DFT results

compound, case, theory, result
gas-phase oxygen transfer Cu(acac) + N2O → CuO(acac) + N2, acac: acetylacetonate, ωB97X-D3(BJ), Cu-O distance (new bond in the first product) 1.76 Å; Cu-O Mayer bond order (new bond in the first product) 1.13; Hirshfeld charge on the Cu in the first product 0.61 e
reactant complex of the gas-phase protolysis Cu(P(CH3)3)(acac) + N2H4 → Cu(P(CH3)3)(NH2NH) + Hacac, "singlet; Hacac: acetylacetone (enol), acac: acetylacetonate", ωB97X-D3(BJ), Cu-O distance (bond that the reaction breaks) 2.05 Å; Cu-O Mayer bond order (bond that the reaction breaks) 0.60; H-N distance (bond that the reaction breaks) 1.02 Å; H-N Mayer bond order (bond that the reaction breaks) 0.99; Cu-N distance (bond that the reaction forms) 2.16 Å; Cu-N Mayer bond order (bond that the reaction forms) 0.29
gaseous Cu(OH)(iPr-amd), "name: (N,N'-diisopropylacetamidinato)(hydroxo)copper", ωB97X-D3(BJ), Cu-O distance 1.783 Å; shortest Cu-N distance (center to ligand) 1.958 Å; longest Cu-N distance (center to ligand) 1.972 Å; N-Cu-N angle 67 degrees; smallest N-Cu-O angle 136 degrees; largest N-Cu-O angle 157 degrees
reactant complex of the gas-phase protolysis Cu(dmap)2 + H2O2 → Cu(dmap)(OOH) + Hdmap, "doublet; Hdmap: 1-dimethylamino-2-propanol, dmap: 1-dimethylamino-2-propoxide", ωB97X-D3(BJ), Cu-O distance (bond that the reaction breaks) 1.92 Å; Cu-O Mayer bond order (bond that the reaction breaks) 1.02; H-O distance (bond that the reaction breaks) 1.02 Å; H-O Mayer bond order (bond that the reaction breaks) 0.85; Cu-O distance (bond that the reaction forms) 2.60 Å; Cu-O Mayer bond order (bond that the reaction forms) 0.13